Simulation summary

α-cristobalite SiO2(101) with 4.9 single silanols per nm², reaction O-H* + Al(OiPr)3 → O-Al(OiPr)2* + iPrOH (first ligand exchange), 1.63 nm² cell by HSE06-D3(BJ)//r²SCAN+rVV10 (remark: r2SCAN+rVV10 missed its lab check on barriers) → ΔE‡ relative to the adsorbed reactants 0.24 eV, energy of the activated complex with the isolated reactants taken as zero -1.94 eV, backward activation energy from the adsorbed product complex 0.75 eV, overall ΔE‡ including the desorption step (greatest rise from any state to any that follows it) 0.96 eV